{"compound": "hexagonal Al3CoMg3Ge2", "space_group": "P-62m", "method": "r²SCAN", "main component Vzz of the EFG tensor at Ge [×10²¹ V/m²]": 5.69, "ηQ(Ge)": 0.00, "Ge quadrupolar coupling magnitude [MHz]": 27.0, "Ge NQR frequency ν_NQR (highest line) [MHz]": 4.50}
{"compound": "rhombohedral RuCsCl6", "space_group": "R-3m", "method": "r²SCAN+rVV10", "minimum Ru–Cl interatomic distance [Å]": 2.30, "minimum Cs–Cl interatomic distance [Å]": 3.53}